Computed values

wurtzite-structure AlN with 83.3% of its cation sites occupied by Ga, stress-free, one quasi-random Ga40Al8N48 cell by GGA-PBEsol => open-circuit LA velocity along c, vL^D 8.29 km/s
wurtzite-type AlN with strontium substituted on 4.17% and germanium on 4.17% of the cation sites, stress-free, one quasi-random Al44Sr2Ge2N48 cell by r2SCAN+rVV10 => open-circuit LA velocity along c, vL^D 10.42 km/s